First-principles data

Within DFT-PBEsol, Hf substituting for Ti in TiCoPtAl in I-4m2 (1 in 8) (remark: doubtful: the average over energy may be far from the value at the Fermi level itself, and can even change the other way) is found to have a density of states within about 0.4 eV of the Fermi level of 0.618 states/eV per atom.
Within DFT-PBEsol, Co13Au2Ni12 in Cm (two dopants in close proximity) is found to have a density of states within about 0.4 eV of the Fermi level of 1.092 states/eV per atom, a spin polarisation near the Fermi level of -64.00 %, a net spin moment of the cell of 28.44 μB, a largest spin moment on one atom of 1.721 μB and an interaction energy of the pair (negative for attraction) of 0.040 eV.
Within DFT-r2SCAN, MgRuO4 in P2/c is found to have a density of states within about 0.4 eV of the Fermi level of 0.614 states/eV per atom.
Within DFT-HSE06, Ca3LaY3Te8 in R-3m is found to have a density of states within about 0.4 eV of the Fermi level of 0.293 states/eV per atom.
Al incorporated on the Ge sublattice (site 5 of 7) in Ge7C5 in Cm (1 out of 21) was studied in DFT (LDA), where its density of states within about 0.4 eV of the Fermi level equals 0.108 states/eV per atom.
Si incorporated on the Al sublattice (next to 8 Ag and 4 Al) in Ag5Al3 in P-4m2 (1 out of 12) was studied in DFT-PBEsol, where its density of states within about 0.4 eV of the Fermi level equals 0.285 states/eV per atom.
Within DFT-PBEsol, Zn incorporated on the In sublattice (next to 2 In and 10 Sr) in Sr7In3O2 in P2/m (1 out of 6) is found to have a density of states within about 0.4 eV of the Fermi level of 0.503 states/eV per atom.
Within DFT-PBEsol, Ni substituting for Si (10-fold site) in RuIr3Si2 in Pmc21 (6.25% Ni) is found to have a density of states within about 0.4 eV of the Fermi level of 0.590 states/eV per atom.